Calculated properties

Calculations on Cu_Pt in tetragonal Pd1 Pt1 Sn4 (space group #123) (1 in 4) with r2SCAN+D3(BJ) yield an electronic density of states near the Fermi level (within about 0.4 eV) of 0.347 states/eV per atom.
Calculations on v_Ir^{0} in orthorhombic Ir1 Ti3 (space group #71) (36-atom cell, Ti-rich) with PET-OMat-S (machine-learned potential) yield an E_f of 1.18 eV.
With DFT (r2SCAN), we obtain for v_N^{0} (site 7 of 8) in monoclinic Hf6 N8 Nb1 Zr1 (space group #8) (48-atom cell) an average outward displacement of the defect's nearest neighbors of 0.027 Å.
With r2SCAN+D3(BJ), we obtain for Al_Ga^{0} (site 1 of 3) in orthorhombic Al1 Ga3 N4 (space group #42) (32-atom cell) a calculated maximum bandgap in the neighbourhood of the Fermi energy of 2.955 eV and a calculated HOMO-LUMO energy gap ΔE_HL of 2.955 eV. Experimentally, Al0.25Ga0.75N (alloy, amorphous) has an optical gap of 4.1 eV (film, from transmission cutoff near 300 nm, UV-visible transmission).
Calculations on monoclinic Al5 Cu1 Ti1 (space group #8) with DFT (r2SCAN) yield an electronic density of states near the Fermi level (within about 0.4 eV) of 0.543 states/eV per atom.
Calculations on hexagonal Ag1 Ga1 Sc1 (space group #189) with DFT (PBEsol) yield a lowest zone-center optical phonon frequency (negative if imaginary) of 87.57 1/cm.
Calculations on LuCuO2 (space group P63/mmc) with hybrid DFT (HSE06) yield a calculated maximum bandgap in the neighbourhood of the Fermi energy of 3.852 eV and a calculated HOMO-LUMO energy gap ΔE_HL of 3.852 eV.
Calculations on Se_P in orthorhombic P1 Sc1 Zr2 (space group #63) (1 in 6) with r2SCAN+SOC yield an electronic density of states near the Fermi level (within about 0.4 eV) of 0.826 states/eV per atom.
Calculations on the (001) surface of orthorhombic Ir1 Ru5 Ti6 (space group #71) (19.4 Å film) with r2SCAN+SOC yield an E_vac − E_F of 4.52 eV.
Calculations on Mg_Zn in monoclinic Ba1 Sr2 Zn1 (space group #12) (1 in 8) with PET-OMat-S (machine-learned potential) yield a ΔE_sub of 0.43 eV.
Calculations on the (110) surface of cubic Ga1 Mn1 Ru1 Ta1 (space group #216) (6.4 Å film) with DFT (PBEsol) yield an E_vac − E_F of 4.80 eV.
With DFT (PBEsol), we obtain for the (11-20) surface of rhombohedral Cu3 Ir1 (space group #166) (5.2 Å film) (remark: doubtful) an electronic density of states near the Fermi level (within about 0.2 eV) of 0.856 states/eV per atom.